Relaxed structures from a DFT study of Ru at the coincidence interface of Ir(111) with two sheets of graphene

They can include metastable forms and reference structures, such as a clean host or a free molecule. Learned potentials proposed many of the starting structures, and made any amorphous part.

A periodic cell (Ir107Ru), relaxed in r2SCAN+rVV10:
108
Lattice="11.4992 0 0 0 11.4992 0 0 0 11.4992" pbc="T T T"
Ir 3.835 0 0
Ru 7.665 0 0.001
Ir 11.496 0 0
Ir 1.916 1.916 0
Ir 5.757 1.908 0
Ir 9.574 1.908 0
Ir 0.003 3.836 0
Ir 3.829 3.836 0
Ir 7.666 3.831 0
Ir 1.916 5.749 0
Ir 5.75 5.749 0
Ir 9.582 5.75 0
Ir 0.003 7.663 0
Ir 3.829 7.663 0
Ir 7.665 7.668 0
Ir 1.916 9.583 0
Ir 5.757 9.591 0
Ir 9.574 9.591 0
Ir 1.916 0 1.916
Ir 5.757 0 1.909
Ir 9.574 0 1.909
Ir 3.835 1.916 1.916
Ir 7.665 1.908 1.909
Ir 11.497 1.915 1.916
Ir 1.916 3.832 1.917
Ir 5.75 3.831 1.916
Ir 9.581 3.831 1.916
Ir 3.833 5.749 1.917
Ir 7.666 5.75 1.916
Ir 11.498 5.749 1.917
Ir 1.916 7.667 1.917
Ir 5.75 7.668 1.916
Ir 9.582 7.668 1.916
Ir 3.835 9.583 1.916
Ir 7.666 9.591 1.909
Ir 11.497 9.583 1.916
Ir 0.003 0 3.836
Ir 3.829 0 3.837
Ir 7.665 0 3.831
Ir 1.916 1.917 3.833
Ir 5.75 1.916 3.831
Ir 9.581 1.915 3.831
Ir -0.001 3.832 3.833
Ir 3.833 3.832 3.833
Ir 7.666 3.836 3.837
Ir 1.916 5.749 3.833
Ir 5.748 5.75 3.833
Ir 9.583 5.75 3.832
Ir -0.001 7.667 3.833
Ir 3.833 7.666 3.833
Ir 7.666 7.663 3.837
Ir 1.916 9.582 3.833
Ir 5.75 9.583 3.831
Ir 9.581 9.583 3.831
Ir 1.916 0 5.75
Ir 5.75 0 5.75
Ir 9.582 0 5.75
Ir 3.833 1.917 5.75
Ir 7.666 1.916 5.75
Ir 11.498 1.917 5.75
Ir 1.916 3.833 5.75
Ir 5.748 3.832 5.75
Ir 9.583 3.832 5.75
Ir 0 5.75 5.75
Ir 3.832 5.749 5.75
Ir 7.666 5.75 5.75
Ir 1.916 7.666 5.75
Ir 5.748 7.667 5.75
Ir 9.583 7.667 5.75
Ir 7.665 9.583 5.75
Ir 11.498 9.582 5.75
Ir 3.833 9.582 5.75
Ir 0.003 0 7.663
Ir 3.829 0 7.663
Ir 7.666 0 7.669
Ir 1.916 1.917 7.667
Ir 5.75 1.916 7.668
Ir 9.581 1.915 7.669
Ir -0.001 3.832 7.667
Ir 3.833 3.832 7.667
Ir 7.666 3.836 7.663
Ir 1.916 5.749 7.666
Ir 5.748 5.749 7.667
Ir 9.583 5.749 7.667
Ir -0.001 7.667 7.667
Ir 3.833 7.666 7.667
Ir 7.666 7.662 7.663
Ir 1.916 9.582 7.667
Ir 5.75 9.583 7.668
Ir 9.581 9.583 7.668
Ir 1.916 0 9.583
Ir 5.757 0 9.591
Ir 9.574 0 9.591
Ir 3.835 1.916 9.584
Ir 7.665 1.908 9.591
Ir 11.496 1.916 9.584
Ir 1.916 3.832 9.582
Ir 5.75 3.831 9.584
Ir 9.581 3.831 9.584
Ir 3.833 5.749 9.582
Ir 7.666 5.749 9.584
Ir 11.498 5.749 9.582
Ir 1.916 7.667 9.582
Ir 5.75 7.668 9.584
Ir 9.581 7.668 9.584
Ir 3.835 9.583 9.584
Ir 7.666 9.591 9.591
Ir 11.497 9.583 9.584

A periodic cell (Ir108Ru), relaxed in r2SCAN+rVV10:
109
Lattice="11.4992 0 0 0 11.4992 0 0 0 11.4992" pbc="T T T"
Ir 0.071 9.583 1.649
Ir 7.577 9.595 1.622
Ir 1.909 0.015 1.903
Ir 5.741 0.011 1.904
Ir 3.823 1.935 1.897
Ir 0 1.958 1.886
Ir 7.65 1.952 1.89
Ir 1.914 3.841 1.902
Ir 5.733 3.838 1.9
Ir 9.572 3.84 1.899
Ir 3.821 5.745 1.897
Ir 7.647 5.724 1.884
Ir 11.498 5.726 1.891
Ir 1.912 7.664 1.901
Ir 5.742 7.669 1.906
Ir 9.568 7.693 1.931
Ir 3.821 9.589 1.92
Ir 9.573 11.484 1.935
Ir 3.822 0.001 3.828
Ir 0.076 0.29 3.825
Ir 7.582 0.275 3.833
Ir 1.984 1.962 3.828
Ir 5.667 1.959 3.826
Ir 9.573 1.964 3.828
Ir 0.003 3.839 3.828
Ir 3.826 3.84 3.828
Ir 7.641 3.84 3.828
Ir 1.976 5.722 3.829
Ir 5.659 5.717 3.827
Ir 9.578 5.715 3.827
Ir 0.07 7.414 3.823
Ir 7.577 7.378 3.831
Ir 3.821 7.679 3.828
Ir 1.901 9.588 3.826
Ir 5.707 9.592 3.829
Ru 8.431 9.562 3.81
Ir 10.588 9.612 3.842
Ir 5.741 7.668 5.749
Ir 9.569 7.695 5.721
Ir 3.822 9.59 5.736
Ir 9.574 11.485 5.722
Ir 1.908 0.013 5.752
Ir 5.737 0.013 5.752
Ir 3.825 1.935 5.759
Ir 0.001 1.956 5.768
Ir 7.65 1.953 5.767
Ir 1.915 3.842 5.753
Ir 5.735 3.839 5.755
Ir 9.574 3.84 5.756
Ir 3.822 5.745 5.759
Ir 7.649 5.722 5.772
Ir 11.498 5.728 5.764
Ir 1.908 7.667 5.754
Ir 0.076 9.585 6.021
Ir 7.582 9.597 6.016
Ir 0.002 0.03 7.694
Ir 3.824 0.022 7.674
Ir 7.652 0.032 7.691
Ir 1.907 1.933 7.669
Ir 5.742 1.934 7.67
Ir 9.575 1.934 7.671
Ir 3.823 3.84 7.672
Ir 7.66 3.838 7.662
Ir 11.487 3.84 7.659
Ir 1.906 5.748 7.67
Ir 5.742 5.748 7.669
Ir 9.574 5.746 7.671
Ir 11.497 7.649 7.694
Ir 3.822 7.659 7.673
Ir 7.651 7.652 7.689
Ir 1.982 9.591 7.7
Ir 5.665 9.589 7.696
Ir 9.574 9.589 7.701
Ir 1.916 0.015 9.579
Ir 5.734 0.019 9.576
Ir 9.574 0.018 9.577
Ir 3.823 1.934 9.578
Ir 7.662 1.923 9.577
Ir 11.488 1.922 9.578
Ir 1.893 3.84 9.577
Ir 5.754 3.84 9.577
Ir 9.575 3.84 9.577
Ir 3.825 5.746 9.577
Ir 7.66 5.757 9.576
Ir 11.486 5.759 9.578
Ir 1.914 7.662 9.579
Ir 5.733 7.663 9.575
Ir 9.572 7.662 9.578
Ir 0.005 9.591 9.578
Ir 3.826 9.589 9.577
Ir 7.64 9.588 9.577
Ir 3.824 0.021 11.481
Ir 7.651 0.034 11.46
Ir 11.497 0.027 11.465
Ir 1.905 1.933 11.485
Ir 5.741 1.932 11.485
Ir 9.575 1.934 11.483
Ir 3.825 3.84 11.482
Ir 7.661 3.839 11.494
Ir 11.488 3.841 11.495
Ir 1.905 5.746 11.485
Ir 5.74 5.747 11.486
Ir 9.575 5.746 11.483
Ir 7.647 7.648 11.461
Ir 3.822 7.658 11.48
Ir 11.496 7.65 11.463
Ir 1.978 9.591 11.459
Ir 5.66 9.589 11.453
Ir 9.576 9.591 11.453

A periodic cell (C64Ir77Ru), relaxed in r2SCAN+rVV10 with the first 45 atoms held:
142
Lattice="9.4881 2.3477 0 -6.7772 7.0431 0 0 0 21.2201" pbc="T T T"
C 3.05 2.923 15.639
C 5.421 3.511 15.639
C 4.066 3.901 15.63
C 3.727 5.27 15.639
C 1.017 0.967 15.684
C 3.389 1.554 15.655
C 5.76 2.142 15.655
C 0.678 2.336 15.676
C -0.678 2.728 15.681
C 8.132 2.728 15.684
C 1.695 3.314 15.655
C -1.017 4.097 15.677
C 7.792 4.097 15.676
C -2.373 4.488 15.678
C 6.437 4.489 15.655
C 1.356 4.683 15.658
C 0 5.075 15.678
C 2.372 5.661 15.655
C -2.712 5.858 15.677
C 6.098 5.858 15.658
C -4.067 6.249 15.681
C 4.743 6.248 15.655
C -0.339 6.445 15.677
C -1.695 6.837 15.678
C 2.033 7.031 15.676
C 0.677 7.423 15.681
C -4.405 7.619 15.676
C 4.404 7.618 15.676
C 3.049 8.009 15.684
C -2.033 8.207 15.658
C 0.338 8.793 15.676
C 2.71 9.379 15.696
Ir -1.356 2.334 19.129
Ir 1.353 2.339 19.13
Ir 4.063 2.337 19.133
Ir 6.775 2.333 19.13
Ir -2.71 4.682 19.129
Ir 0 4.686 19.129
Ir 2.712 4.686 19.133
Ir 5.422 4.681 19.133
Ir -4.069 7.033 19.129
Ir -1.358 7.031 19.129
Ir 1.357 7.033 19.129
Ir 4.069 7.032 19.13
Ir 2.71 9.379 19.128
Ir -0.002 1.554 0.081
Ir 2.709 1.554 0.081
Ir 5.422 1.553 0.08
Ir -1.356 3.902 0.08
Ir 1.353 3.902 0.08
Ir 4.065 3.903 0.081
Ir 6.778 3.901 0.08
Ir -2.712 6.25 0.08
Ir -5.424 6.25 0.081
Ir -0.001 6.251 0.079
Ir 2.71 6.252 0.081
Ir 5.421 6.251 0.08
Ir 1.355 8.598 0.082
Ir 1.358 0.773 2.279
Ir -2.711 3.119 2.282
Ir -0.001 3.119 2.283
Ir 2.71 3.119 2.283
Ir 5.418 3.12 2.278
Ir 8.132 3.118 2.284
Ir -4.067 5.467 2.282
Ir -1.355 5.467 2.281
Ir 1.355 5.464 2.277
Ir 4.066 5.468 2.282
Ir -2.711 7.814 2.282
Ir 0.001 7.814 2.283
Ir 2.71 7.815 2.284
Ir -1.355 2.332 4.508
Ir 1.354 2.334 4.508
Ir 4.067 2.334 4.508
Ir 6.784 2.331 4.513
Ir -2.711 4.682 4.509
Ir 0 4.684 4.509
Ir 2.71 4.684 4.508
Ir 5.422 4.681 4.508
Ir -4.068 7.03 4.509
Ir -1.354 7.032 4.508
Ir 1.355 7.038 4.514
Ir 4.064 7.031 4.508
Ir 2.704 9.374 4.514
Ir -0.005 1.541 6.706
Ir 2.706 1.551 6.706
Ir 5.434 1.554 6.707
Ir -1.357 3.894 6.707
Ir 1.358 3.905 6.706
Ir 4.07 3.895 6.706
Ir 6.784 3.89 6.706
Ir -5.434 6.245 6.706
Ir -2.705 6.248 6.707
Ir 5.418 6.25 6.706
Ir 0.006 6.259 6.707
Ir 2.704 6.256 6.706
Ru 1.355 8.595 6.721
Ir 1.355 0.767 8.874
Ir -2.71 3.121 8.875
Ir 0.002 3.12 8.872
Ir 2.712 3.116 8.875
Ir 5.424 3.12 8.878
Ir 8.134 3.111 8.868
Ir -4.067 5.462 8.874
Ir -1.357 5.465 8.876
Ir 1.354 5.468 8.877
Ir 4.066 5.465 8.874
Ir -2.713 7.81 8.873
Ir 0.006 7.822 8.87
Ir 2.699 7.819 8.868
C 4.734 1.181 12.326
C 2.022 1.964 12.344
C 4.395 2.55 12.321
C 3.039 2.942 12.321
C -2.043 3.137 12.333
C 6.768 3.137 12.345
C 5.412 3.528 12.321
C 0.328 3.724 12.334
C -1.027 4.115 12.332
C 2.7 4.312 12.321
C 1.345 4.703 12.327
C -3.738 4.899 12.332
C 5.073 4.899 12.321
C 3.717 5.29 12.32
C -1.366 5.486 12.322
C -2.722 5.877 12.331
C 6.089 5.877 12.326
C 1.007 6.073 12.335
C -0.348 6.464 12.332
C 3.379 6.661 12.344
C -3.061 7.247 12.333
C -0.687 7.833 12.334
C 2.36 0.595 12.352
C -0.349 1.376 12.368
C 7.107 1.768 12.354
C 0.666 2.354 12.352
C 9.478 2.355 12.378
C 7.783 4.115 12.353
C -5.433 6.66 12.367
C 2.024 7.051 12.353
C 4.394 7.639 12.351
C 1.685 8.42 12.37

A periodic cell (C64Ir77Ru), relaxed in r2SCAN+rVV10 with the first 45 atoms held:
142
Lattice="9.4881 2.3477 0 -6.7772 7.0431 0 0 0 21.2201" pbc="T T T"
C 3.05 2.923 15.639
C 5.421 3.511 15.639
C 4.066 3.901 15.63
C 3.727 5.27 15.639
C 1.017 0.967 15.684
C 3.389 1.554 15.655
C 5.76 2.142 15.655
C 0.678 2.336 15.676
C -0.678 2.728 15.681
C 8.132 2.728 15.684
C 1.695 3.314 15.655
C -1.017 4.097 15.677
C 7.792 4.097 15.676
C -2.373 4.488 15.678
C 6.437 4.489 15.655
C 1.356 4.683 15.658
C 0 5.075 15.678
C 2.372 5.661 15.655
C -2.712 5.858 15.677
C 6.098 5.858 15.658
C -4.067 6.249 15.681
C 4.743 6.248 15.655
C -0.339 6.445 15.677
C -1.695 6.837 15.678
C 2.033 7.031 15.676
C 0.677 7.423 15.681
C -4.405 7.619 15.676
C 4.404 7.618 15.676
C 3.049 8.009 15.684
C -2.033 8.207 15.658
C 0.338 8.793 15.676
C 2.71 9.379 15.696
Ir -1.356 2.334 19.129
Ir 1.353 2.339 19.13
Ir 4.063 2.337 19.133
Ir 6.775 2.333 19.13
Ir -2.71 4.682 19.129
Ir 0 4.686 19.129
Ir 2.712 4.686 19.133
Ir 5.422 4.681 19.133
Ir -4.069 7.033 19.129
Ir -1.358 7.031 19.129
Ir 1.357 7.033 19.129
Ir 4.069 7.032 19.13
Ir 2.71 9.379 19.128
Ir 0 1.552 0.08
Ir 2.709 1.553 0.081
Ir 5.42 1.552 0.08
Ir -1.356 3.901 0.079
Ir 1.354 3.901 0.08
Ir 4.064 3.901 0.081
Ir 6.777 3.9 0.08
Ir -5.423 6.25 0.08
Ir -2.712 6.25 0.079
Ir -0.001 6.249 0.079
Ir 2.71 6.25 0.08
Ir 5.421 6.249 0.08
Ir 1.355 8.596 0.081
Ir 1.356 0.769 2.283
Ir -2.711 3.117 2.282
Ir -0.003 3.118 2.277
Ir 2.71 3.116 2.282
Ir 5.424 3.119 2.277
Ir 8.133 3.117 2.283
Ir -4.066 5.462 2.277
Ir -1.356 5.465 2.281
Ir 1.355 5.464 2.281
Ir 4.065 5.464 2.281
Ir -2.712 7.813 2.282
Ir -0.001 7.812 2.281
Ir 2.711 7.813 2.282
Ir -1.355 2.331 4.508
Ir 1.362 2.328 4.512
Ir 4.059 2.327 4.512
Ir 6.775 2.331 4.508
Ir -2.712 4.68 4.507
Ir 0 4.678 4.508
Ir 2.711 4.677 4.506
Ir 5.42 4.678 4.506
Ir -4.067 7.035 4.513
Ir -1.358 7.027 4.507
Ir 1.355 7.027 4.508
Ir 4.067 7.028 4.507
Ir 2.712 9.376 4.508
Ir 0.013 1.55 6.705
Ru 2.712 1.548 6.719
Ir 5.408 1.547 6.706
Ir -1.352 3.891 6.706
Ir 1.364 3.885 6.706
Ir 4.061 3.885 6.705
Ir 6.77 3.895 6.705
Ir -0.004 6.247 6.706
Ir 2.709 6.237 6.704
Ir 5.423 6.247 6.705
Ir -5.416 6.253 6.705
Ir -2.718 6.253 6.706
Ir 1.36 8.592 6.704
Ir 1.364 0.768 8.867
Ir -2.71 3.115 8.874
Ir 0.005 3.113 8.875
Ir 2.712 3.102 8.871
Ir 5.421 3.115 8.877
Ir 8.131 3.115 8.868
Ir -4.069 5.461 8.876
Ir -1.353 5.461 8.874
Ir 1.353 5.464 8.874
Ir 4.063 5.464 8.874
Ir -2.72 7.812 8.871
Ir -0.001 7.812 8.873
Ir 2.706 7.808 8.87
C 2.425 0.616 12.346
C 4.798 1.202 12.32
C 7.171 1.789 12.347
C 2.086 1.985 12.34
C 0.731 2.375 12.349
C 4.459 2.571 12.315
C 3.103 2.963 12.315
C -1.979 3.158 12.331
C 6.832 3.158 12.341
C -3.335 3.55 12.321
C 5.476 3.549 12.316
C 0.392 3.745 12.33
C -0.963 4.136 12.329
C 2.765 4.333 12.313
C 1.409 4.724 12.319
C -3.674 4.92 12.325
C 5.138 4.919 12.315
C -5.029 5.312 12.343
C 3.781 5.311 12.311
C -1.301 5.506 12.316
C -2.658 5.898 12.325
C 1.071 6.094 12.326
C -0.284 6.485 12.325
C 3.443 6.681 12.335
C 2.088 7.072 12.343
C -2.996 7.268 12.326
C -0.623 7.854 12.327
C 0.054 0.029 12.371
C -0.285 1.397 12.365
C -1.64 1.788 12.35
C -5.368 6.681 12.36
C 1.749 8.441 12.361

A periodic cell (C64Ir77Ru), relaxed in r2SCAN+rVV10 with the first 45 atoms held:
142
Lattice="9.4881 2.3477 0 -6.7772 7.0431 0 0 0 21.2201" pbc="T T T"
C 3.05 2.923 15.639
C 5.421 3.511 15.639
C 4.066 3.901 15.63
C 3.727 5.27 15.639
C 1.017 0.967 15.684
C 3.389 1.554 15.655
C 5.76 2.142 15.655
C 0.678 2.336 15.676
C -0.678 2.728 15.681
C 8.132 2.728 15.684
C 1.695 3.314 15.655
C -1.017 4.097 15.677
C 7.792 4.097 15.676
C -2.373 4.488 15.678
C 6.437 4.489 15.655
C 1.356 4.683 15.658
C 0 5.075 15.678
C 2.372 5.661 15.655
C -2.712 5.858 15.677
C 6.098 5.858 15.658
C -4.067 6.249 15.681
C 4.743 6.248 15.655
C -0.339 6.445 15.677
C -1.695 6.837 15.678
C 2.033 7.031 15.676
C 0.677 7.423 15.681
C -4.405 7.619 15.676
C 4.404 7.618 15.676
C 3.049 8.009 15.684
C -2.033 8.207 15.658
C 0.338 8.793 15.676
C 2.71 9.379 15.696
Ir -1.356 2.334 19.129
Ir 1.353 2.339 19.13
Ir 4.063 2.337 19.133
Ir 6.775 2.333 19.13
Ir -2.71 4.682 19.129
Ir 0 4.686 19.129
Ir 2.712 4.686 19.133
Ir 5.422 4.681 19.133
Ir -4.069 7.033 19.129
Ir -1.358 7.031 19.129
Ir 1.357 7.033 19.129
Ir 4.069 7.032 19.13
Ir 2.71 9.379 19.128
Ir -0.002 1.555 0.081
Ir 2.709 1.556 0.081
Ir 5.421 1.555 0.08
Ir -1.356 3.901 0.08
Ir 1.354 3.903 0.081
Ir 4.065 3.902 0.081
Ir 6.777 3.902 0.081
Ir -5.424 6.251 0.081
Ir -2.713 6.251 0.079
Ir 0 6.251 0.079
Ir 2.709 6.251 0.081
Ir 5.421 6.25 0.08
Ir 1.354 8.598 0.081
Ir 1.355 0.769 2.279
Ir -2.711 3.12 2.282
Ir 0 3.12 2.283
Ir 2.709 3.121 2.283
Ir 5.42 3.12 2.282
Ir 8.133 3.12 2.283
Ir -4.067 5.468 2.283
Ir -1.359 5.469 2.277
Ir 1.354 5.466 2.283
Ir 4.068 5.47 2.278
Ir -2.712 7.816 2.282
Ir -0.001 7.814 2.282
Ir 2.71 7.815 2.283
Ir -1.355 2.337 4.508
Ir 1.354 2.344 4.514
Ir 4.063 2.336 4.507
Ir 6.776 2.336 4.508
Ir -2.711 4.683 4.508
Ir 0.006 4.68 4.514
Ir 2.703 4.679 4.513
Ir 5.419 4.683 4.508
Ir -4.067 7.032 4.508
Ir -1.356 7.029 4.509
Ir 1.355 7.029 4.508
Ir 4.064 7.03 4.508
Ir 2.711 9.38 4.509
Ir 0.006 1.565 6.707
Ir 2.704 1.563 6.706
Ir 5.417 1.557 6.706
Ir -1.343 3.902 6.708
Ru 1.356 3.901 6.721
Ir 4.053 3.899 6.706
Ir 6.782 3.903 6.705
Ir -2.708 6.243 6.707
Ir 0.006 6.238 6.708
Ir 2.705 6.236 6.707
Ir 5.415 6.246 6.706
Ir -5.42 6.253 6.706
Ir 1.353 8.59 6.706
Ir 1.355 0.77 8.874
Ir -2.713 3.119 8.873
Ir 0.011 3.124 8.871
Ir 2.703 3.122 8.872
Ir 5.423 3.121 8.875
Ir 8.132 3.12 8.871
Ir -4.07 5.464 8.874
Ir -1.355 5.466 8.879
Ir 1.353 5.458 8.872
Ir 4.062 5.466 8.878
Ir -2.71 7.812 8.874
Ir -0.003 7.82 8.874
Ir 2.706 7.817 8.87
C 2.398 0.602 12.349
C 4.772 1.188 12.323
C 7.145 1.775 12.35
C 2.06 1.971 12.342
C 4.433 2.558 12.317
C 3.076 2.949 12.317
C -2.006 3.144 12.332
C 6.806 3.144 12.342
C -3.361 3.536 12.323
C 5.45 3.535 12.317
C 0.366 3.731 12.332
C -0.989 4.122 12.33
C 2.738 4.319 12.317
C 1.383 4.71 12.324
C -3.7 4.906 12.33
C 5.111 4.906 12.317
C -5.056 5.298 12.348
C 3.755 5.298 12.316
C -1.328 5.492 12.319
C -2.684 5.884 12.329
C 1.045 6.08 12.33
C -0.311 6.471 12.328
C 3.417 6.668 12.34
C 2.062 7.058 12.348
C -3.023 7.254 12.33
C -0.649 7.84 12.33
C 0.027 0.015 12.375
C -0.312 1.383 12.367
C -1.667 1.774 12.351
C 0.704 2.361 12.351
C -5.395 6.667 12.365
C 1.723 8.427 12.365

A periodic cell (C64Ir77Ru), relaxed in r2SCAN+rVV10 with the first 45 atoms held:
142
Lattice="9.4881 2.3477 0 -6.7772 7.0431 0 0 0 21.2201" pbc="T T T"
C 3.05 2.923 15.639
C 5.421 3.511 15.639
C 4.066 3.901 15.63
C 3.727 5.27 15.639
C 1.017 0.967 15.684
C 3.389 1.554 15.655
C 5.76 2.142 15.655
C 0.678 2.336 15.676
C -0.678 2.728 15.681
C 8.132 2.728 15.684
C 1.695 3.314 15.655
C -1.017 4.097 15.677
C 7.792 4.097 15.676
C -2.373 4.488 15.678
C 6.437 4.489 15.655
C 1.356 4.683 15.658
C 0 5.075 15.678
C 2.372 5.661 15.655
C -2.712 5.858 15.677
C 6.098 5.858 15.658
C -4.067 6.249 15.681
C 4.743 6.248 15.655
C -0.339 6.445 15.677
C -1.695 6.837 15.678
C 2.033 7.031 15.676
C 0.677 7.423 15.681
C -4.405 7.619 15.676
C 4.404 7.618 15.676
C 3.049 8.009 15.684
C -2.033 8.207 15.658
C 0.338 8.793 15.676
C 2.71 9.379 15.696
Ir -1.356 2.334 19.129
Ir 1.353 2.339 19.13
Ir 4.063 2.337 19.133
Ir 6.775 2.333 19.13
Ir -2.71 4.682 19.129
Ir 0 4.686 19.129
Ir 2.712 4.686 19.133
Ir 5.422 4.681 19.133
Ir -4.069 7.033 19.129
Ir -1.358 7.031 19.129
Ir 1.357 7.033 19.129
Ir 4.069 7.032 19.13
Ir 2.71 9.379 19.128
Ir -0.002 1.556 0.081
Ir 2.708 1.555 0.081
Ir 5.42 1.555 0.08
Ir -1.357 3.903 0.08
Ir 1.353 3.903 0.08
Ir 4.065 3.903 0.081
Ir 6.776 3.903 0.081
Ir -5.424 6.252 0.081
Ir -2.712 6.25 0.079
Ir -0.003 6.251 0.08
Ir 2.71 6.251 0.081
Ir 5.421 6.25 0.08
Ir 1.354 8.598 0.081
Ir 1.354 0.773 2.283
Ir -2.712 3.121 2.283
Ir -0.002 3.121 2.283
Ir 2.709 3.12 2.282
Ir 5.421 3.121 2.282
Ir 8.131 3.117 2.279
Ir -4.071 5.469 2.278
Ir -1.358 5.467 2.283
Ir 1.356 5.47 2.278
Ir 4.065 5.468 2.282
Ir -2.713 7.815 2.282
Ir -0.002 7.815 2.283
Ir 2.709 7.816 2.284
Ir -1.358 2.344 4.514
Ir 1.351 2.337 4.508
Ir 4.064 2.336 4.508
Ir 6.776 2.338 4.509
Ir -2.706 4.68 4.514
Ir -0.009 4.68 4.514
Ir 2.707 4.684 4.508
Ir 5.422 4.686 4.507
Ir -4.067 7.03 4.509
Ir -1.357 7.029 4.508
Ir 1.352 7.031 4.509
Ir 4.065 7.031 4.508
Ir 2.709 9.38 4.509
Ir 5.418 1.549 6.706
Ir -0.009 1.564 6.706
Ir 2.706 1.558 6.705
Ru -1.357 3.901 6.722
Ir 1.341 3.9 6.707
Ir 4.07 3.903 6.705
Ir 6.78 3.913 6.707
Ir -5.42 6.243 6.706
Ir -2.706 6.238 6.708
Ir -0.008 6.238 6.708
Ir 2.703 6.247 6.706
Ir 5.432 6.25 6.707
Ir 1.355 8.602 6.706
Ir 1.356 0.769 8.87
Ir -2.704 3.126 8.872
Ir -0.008 3.124 8.87
Ir 2.712 3.118 8.875
Ir 5.418 3.121 8.875
Ir 8.132 3.124 8.874
Ir -4.069 5.464 8.877
Ir -1.358 5.458 8.873
Ir 1.351 5.467 8.878
Ir 4.059 5.466 8.874
Ir -2.714 7.815 8.875
Ir -0.005 7.821 8.873
Ir 2.705 7.816 8.872
C 2.086 1.965 12.343
C 4.46 2.552 12.318
C 3.103 2.943 12.318
C -1.978 3.138 12.333
C 6.833 3.138 12.343
C -3.334 3.53 12.323
C 5.476 3.53 12.317
C 0.393 3.725 12.333
C -0.963 4.116 12.331
C 2.765 4.313 12.317
C 1.41 4.704 12.323
C -3.673 4.901 12.329
C 5.138 4.9 12.316
C -5.029 5.292 12.347
C 3.782 5.292 12.315
C -1.301 5.487 12.319
C -2.657 5.878 12.328
C 1.072 6.074 12.329
C -0.284 6.465 12.328
C 3.444 6.662 12.339
C 2.089 7.052 12.347
C -2.996 7.248 12.33
C -4.352 7.639 12.35
C -0.622 7.834 12.329
C -1.979 8.226 12.324
C 0.394 8.812 12.349
C -0.285 1.377 12.368
C -1.64 1.768 12.352
C 0.731 2.356 12.352
C -5.368 6.661 12.365
C -6.723 7.052 12.376
C 1.75 8.421 12.364

A periodic cell (C64Ir77Ru), relaxed in r2SCAN+rVV10 with the first 45 atoms held:
142
Lattice="9.4881 2.3477 0 -6.7772 7.0431 0 0 0 21.2201" pbc="T T T"
C 3.05 2.923 15.639
C 5.421 3.511 15.639
C 4.066 3.901 15.63
C 3.727 5.27 15.639
C 1.017 0.967 15.684
C 3.389 1.554 15.655
C 5.76 2.142 15.655
C 0.678 2.336 15.676
C -0.678 2.728 15.681
C 8.132 2.728 15.684
C 1.695 3.314 15.655
C -1.017 4.097 15.677
C 7.792 4.097 15.676
C -2.373 4.488 15.678
C 6.437 4.489 15.655
C 1.356 4.683 15.658
C 0 5.075 15.678
C 2.372 5.661 15.655
C -2.712 5.858 15.677
C 6.098 5.858 15.658
C -4.067 6.249 15.681
C 4.743 6.248 15.655
C -0.339 6.445 15.677
C -1.695 6.837 15.678
C 2.033 7.031 15.676
C 0.677 7.423 15.681
C -4.405 7.619 15.676
C 4.404 7.618 15.676
C 3.049 8.009 15.684
C -2.033 8.207 15.658
C 0.338 8.793 15.676
C 2.71 9.379 15.696
Ir -1.356 2.334 19.129
Ir 1.353 2.339 19.13
Ir 4.063 2.337 19.133
Ir 6.775 2.333 19.13
Ir -2.71 4.682 19.129
Ir 0 4.686 19.129
Ir 2.712 4.686 19.133
Ir 5.422 4.681 19.133
Ir -4.069 7.033 19.129
Ir -1.358 7.031 19.129
Ir 1.357 7.033 19.129
Ir 4.069 7.032 19.13
Ir 2.71 9.379 19.128
Ir -0.001 1.554 0.081
Ir 2.709 1.556 0.081
Ir 5.421 1.556 0.08
Ir -1.356 3.902 0.08
Ir 1.355 3.902 0.08
Ir 4.065 3.903 0.082
Ir 6.777 3.902 0.081
Ir -5.423 6.251 0.081
Ir -2.713 6.25 0.079
Ir -0.001 6.252 0.08
Ir 2.711 6.252 0.081
Ir 5.42 6.251 0.08
Ir 1.355 8.599 0.081
Ir 1.356 0.773 2.283
Ir -2.709 3.122 2.278
Ir 0 3.12 2.283
Ir 2.712 3.12 2.283
Ir 5.421 3.121 2.283
Ir 8.132 3.121 2.283
Ir -4.067 5.468 2.283
Ir -1.356 5.468 2.283
Ir 1.352 5.469 2.278
Ir 4.066 5.467 2.283
Ir -2.711 7.813 2.278
Ir 0 7.816 2.283
Ir 2.711 7.815 2.283
Ir -1.357 2.336 4.509
Ir 1.357 2.338 4.508
Ir 4.066 2.344 4.513
Ir 6.775 2.337 4.508
Ir -2.712 4.684 4.508
Ir 0.001 4.684 4.508
Ir 2.718 4.681 4.513
Ir 5.415 4.68 4.513
Ir -4.066 7.033 4.509
Ir -1.356 7.033 4.509
Ir 1.356 7.03 4.509
Ir 4.067 7.029 4.508
Ir 2.711 9.38 4.509
Ir 0.007 1.556 6.705
Ir 2.718 1.565 6.707
Ir 5.415 1.564 6.707
Ir -1.361 3.901 6.707
Ir 1.369 3.903 6.707
Ru 4.067 3.901 6.72
Ir 6.764 3.901 6.706
Ir -5.423 6.243 6.705
Ir 0.004 6.245 6.707
Ir 2.719 6.238 6.707
Ir 5.416 6.237 6.707
Ir -2.708 6.254 6.707
Ir 1.351 8.601 6.705
Ir 1.355 0.768 8.871
Ir -2.711 3.121 8.877
Ir 0.001 3.118 8.872
Ir 2.721 3.123 8.872
Ir 5.414 3.127 8.872
Ir 8.136 3.123 8.871
Ir -4.069 5.468 8.873
Ir -1.355 5.468 8.877
Ir 1.356 5.468 8.878
Ir 4.064 5.458 8.873
Ir -2.711 7.816 8.878
Ir 0.001 7.818 8.873
Ir 2.707 7.818 8.871
C 2.087 1.945 12.344
C 4.46 2.532 12.32
C 3.104 2.923 12.32
C -1.978 3.118 12.334
C 6.833 3.118 12.343
C -3.334 3.51 12.324
C 5.477 3.51 12.319
C 0.393 3.705 12.334
C -0.962 4.096 12.332
C 2.765 4.293 12.319
C 1.41 4.684 12.325
C -3.673 4.88 12.331
C 5.138 4.88 12.319
C -5.028 5.272 12.348
C 3.782 5.271 12.317
C -1.301 5.467 12.321
C -2.657 5.859 12.33
C 1.072 6.054 12.33
C -0.283 6.445 12.33
C 3.444 6.642 12.339
C 2.089 7.032 12.347
C -2.996 7.228 12.332
C -0.622 7.814 12.331
C -1.979 8.206 12.325
C 0.395 8.792 12.349
C -0.284 1.357 12.368
C -1.64 1.748 12.352
C 0.731 2.336 12.353
C -5.367 6.641 12.365
C -6.723 7.032 12.376
C -4.352 7.619 12.351
C 1.75 8.402 12.364
